DFT results

Calculations on randomly located nitrogen interstitial defects (N_i) in IrAl in Pm3̄m, No. 221 (6.1 per 100 lattice sites, initial site selected by a machine-learning potential) with LDA on PBEsol geometries (remark: the interstitials may not be on their most stable site; many interstitials left their starting site) yield a change in energy per interstitial (if begun instead on the site that a DFT search chose) of -0.09 eV.
With PBEsol, we obtain for randomly located carbon interstitial defects (C_i) in nickel monoaluminide (NiAl) in Pm3̄m, No. 221 (defect-to-lattice-site ratio 2.8:100, DFT site search used to set the initial position) (remark: the interstitials may not be on their most stable site; many interstitials left their starting site) a change in energy per interstitial (if begun instead on the site that a learned potential chose) of 0.00 eV.